Computed values

According to r2SCAN+rVV10, Mn substituting for Cu in CuCdAlTe3 (Cm) (1 in 6) (remark: doubtful: the moment doesn't fit the electron count, so bands are partly filled on this k-mesh) has a net magnetic moment of the simulation cell (spin only) of 4.25 μB and a largest local spin magnetic moment μ_spin of 4.444 μB.
According to PBEsol, Ge on the Ga site in yttrium gallium sulfide (Y3GaS6) (Cmc21) (1 in 4) has a net magnetic moment of the simulation cell (spin only) of 0.998 μB and a largest local spin magnetic moment μ_spin of 0.161 μB.
According to PBEsol+SOC, N on the S site (site 2 of 3) in lithium orthothiophosphate (Li3PS4) (Pmn21) (1 in 16) has a net magnetic moment of the simulation cell (spin only) of 0.999 μB, a largest local spin magnetic moment μ_spin of 0.379 μB and a magnitude of the largest atomic orbital magnetic moment of 0.004 μB.
At the r2SCAN level, P on the Se site in a sheet of Sn3S4Se2 (25% P) (remark: doubtful) shows a net magnetic moment of the simulation cell (spin only) of 0.333 μB and a largest local spin magnetic moment μ_spin of 0.084 μB.
At the LDA level, vanadium on the Ga site in α-gallium(III) nitride (1 in 24) shows a net magnetic moment of the simulation cell (spin only) of 1.944 μB and a largest local spin magnetic moment μ_spin of 1.938 μB.
According to LDA, Sr on the Rb site in rubidium potassium iridium hydride (RbK2IrH6) (Fm-3m) (1 in 4) (remark: doubtful) has a net magnetic moment of the simulation cell (spin only) of 0.407 μB and a largest local spin magnetic moment μ_spin of 0.133 μB.
At the vdW-DF-cx level, Sb on the Se site (site 4 of 6) in a sheet of ordered Hf0.8Zr0.2S0.8Se1.2 (16.7% Sb) (remark: doubtful) shows a net magnetic moment of the simulation cell (spin only) of 0.236 μB and a largest local spin magnetic moment μ_spin of 0.061 μB.
According to PBEsol, a neutral Ag-site vacancy in barium terbium silver telluride (BaTbAgTe3) (Cmcm) (36-atom cell) (remark: not the ground state; doubtful) has a net magnetic moment of the simulation cell (spin only) of 36.25 μB and a largest local spin magnetic moment μ_spin of 5.846 μB.
According to PBEsol, H substituting for O in Ni2GeO4 (Fd-3m) (1 in 16) has a net magnetic moment of the simulation cell (spin only) of 15 μB and a largest local spin magnetic moment μ_spin of 1.569 μB.
According to HSE06, Pb on the Al site (site 3 of 7) in Al7As2Sb5 (R3m) (1 in 21) (remark: doubtful) has a net magnetic moment of the simulation cell (spin only) of 0.500 μB and a largest local spin magnetic moment μ_spin of 0.060 μB.
At the HSE06 level, N on the O site (next to 4 Sr) in strontium ruthenium oxide (Sr2Ru2O7) (I41/amd) (1 in 28) (remark: doubtful) shows a net magnetic moment of the simulation cell (spin only) of 25 μB.
According to MS-B86bl, a neutral F interstitial in KH3Cu2P2O8F2 (C2/m) (36-atom cell) has a net magnetic moment of the simulation cell (spin only) of 4.999 μB and a largest local spin magnetic moment μ_spin of 0.891 μB.